tetragonal PtRuSb2Zr2 (space group No. 122) by r2SCAN -> compression modulus 149 GPa
VPd14Ga (space group P4/mmm) by r2SCAN -> atomic volume 14.7 Å³ per atom
orthorhombic FePd8Zn2 (space group No. 71) by r2SCAN -> saturation magnetisation μ_0M_s 0.33 T, DOS spin polarization at E_F -37 %
cubic Mg2Ni21P6 (space group No. 225) by r2SCAN -> EFG tensor eigenvalue V_zz for Mg 0.00 ×10²¹ V/m², EFG tensor eigenvalue V_zz for P 1.89 ×10²¹ V/m², P quadrupolar asymmetry parameter η_Q 0.00